{"compound": "an O vacancy with 2 N in place of 2 O beside it near the interface of orthorhombic Hf0.5Zr0.5O2(100) on amorphous Al2O3", "system": "0.7 Å into the amorphous Al2O3 from interface 1", "method": "r²SCAN", "remark": "one site in one model; the same calculation in HSE06 missed its lab check", "trap energy above the o-Hf0.5Zr0.5O2 valence band maximum, +2/0 transition [eV]": 1.67}